First-principles data

Task: estimate the PBE0@PBE result for a freestanding sheet of BiSbTe₃ (remark: doubtful: the step to a band edge, which was taken from another method's bands, may not hold here).
Answer: IP 5.56 eV

Task: estimate the vdW-DF result for a freestanding sheet of MoWS₄ (uniaxial strain of +3% in the sheet plane, transverse to the shortest primitive vector, no Poisson relaxation).
Answer: IP 5.78 eV

Task: estimate the PBEsol result for a freestanding sheet of Sb₂Te₃ (under an in-plane biaxial strain of +1.5%).
Answer: IP 5.04 eV

Task: estimate the LDA result for a freestanding sheet of Bi₂S₃.
Answer: IP 6.52 eV

Q: What does r2SCAN+rVV10 give for a freestanding sheet of HgGeS₂ (using the HgGeSe₂ cell parameters) (remark: doubtful)?
A: The IP is 6.12 eV.

Q: What does r2SCAN give for a freestanding sheet of SnSSe (remark: doubtful)?
A: The IP is 6.69 eV.

Q: What does HSE06@PBE give for a freestanding sheet of HfS₂?
A: The IP is 6.85 eV.

Task: estimate the HSE06 result for a freestanding sheet of CoCl₂.
Answer: IP 8.14 eV

Task: estimate the PBE result for a freestanding sheet of SnHf₂S₃Se₃ (under an in-plane biaxial strain of -3%).
Answer: IP 5.67 eV

Task: estimate the RPBE result for a freestanding sheet of GaGe₂SbS₅ (using the ScGe₂SbS₅ cell parameters) (remark: doubtful).
Answer: IP 5.57 eV

Task: estimate the PBE result for a freestanding sheet of W₂SSe₃ (uniaxial strain of +3% in the sheet plane, transverse to the shortest primitive vector, no Poisson relaxation) (remark: doubtful).
Answer: IP 5.13 eV

Task: estimate the PBE result for a freestanding sheet of GaS (-0.75% in-plane uniaxial strain perpendicular to the shortest lattice vector).
Answer: IP 6.12 eV